Calculated properties

Compound & System & Method & Remark & Result \\
\hline
Ru(DMPD)(EtCp)/H$_{2}$ thermal ALD process for Ru on Ru(10$\bar{1}$1) & doses: 10 Pa for 2 s then 100 Pa for 10 s, with 5 s purges, dmpd: 2,4-dimethylpentadienyl & a mean-field microkinetic model on rev-vdW-DF2 (worse than guessing on published processes) & this model missed its lab check; the model has no sink for the precursor's carbon, so any that stays limits growth; no growth of Ru, with solid C favoured; that may be false, as this functional puts deposition too far uphill & net areal density of Ru atoms added per cycle at 100 °C 0.00 atoms/nm²; net areal density of Ru atoms added per cycle at 200 °C 0.00 atoms/nm²; net areal density of Ru atoms added per cycle at 300 °C 0.00 atoms/nm²; net areal density of Ru atoms added per cycle at 400 °C 0.040 atoms/nm² \\
thermal atomic layer deposition of RuAl from RuH$_{2}$(PF$_{3}$)$_{4}$ followed by AlH(CH$_{3}$)$_{2}$ on the Al-terminated RuAl(100) surface & doses: 10 Pa for 2 s then 100 Pa for 10 s, with 5 s purges & a mean-field microkinetic model on rev-vdW-DF2 (worse than guessing on published processes) & this model missed its lab check; growth from the precursor alone may be false; the cycles deposit an excess of the co-reactant's metal, off the film's composition, with solid AlP favoured; the co-reactant alone keeps depositing its own metal & net areal density of Ru atoms added per cycle at 400 °C 1.0 atoms/nm² \\
thermal ALD of RuSi using RuH$_{2}$(PF$_{3}$)$_{4}$ followed by SiH$_{3}$N(CH$_{3}$)$_{2}$ on Ru/Si-terminated CsCl-type RuSi(110) & doses: 10 Pa for 2 s then 100 Pa for 10 s, with 5 s purges & a mean-field microkinetic model on r²SCAN+rVV10//rev-vdW-DF2 (worse than guessing on published processes) & this model missed its lab check; growth from the precursor alone may be false; saturation is unsure, as dense layers rebuild the surface; no growth of RuSi, with solid C favoured; that may be false, as this functional puts deposition too far uphill; not yet steady & net areal density of Ru atoms added per cycle at 200 °C 0.0098 atoms/nm²; net areal density of Si atoms added per cycle at 200 °C 0.015 atoms/nm² \\